Within r2SCAN+rVV10, HCl/β-Si$_3$N$_4$(0001) with 6.0 nm⁻² Si–H and 6.0 nm⁻² NH (molecular adsorption, coverage 0.67 nm⁻²) is found to have an energy cost of deforming the surface to its adsorbed geometry of 0.03 eV, an adsorbate contribution to the deformation energy of 0.04 eV, an interaction term of the adsorption energy, with adsorbate and surface in their deformed geometries of -0.41 eV, an E$_{ads}$,nl (nonlocal dispersion part of the adsorption energy) of -0.09 eV, an adsorption-induced change in zero-point energy of 0.05 eV and a highest harmonic vibrational frequency of the adsorbate of 2275 1/cm. Within r2SCAN+rVV10, WF6 adsorbed on TiN(111), with a full layer of NH in the places of the next N (coverage 1.08 per nm², intact) (remark: an idealized termination) is found to have an energy cost of deforming the surface to its adsorbed geometry of 0.06 eV, an adsorbate contribution to the deformation energy of 0.30 eV, an interaction term of the adsorption energy, with adsorbate and surface in their deformed geometries of -1.59 eV and an E$_{ads}$,nl (nonlocal dispersion part of the adsorption energy) of -0.25 eV.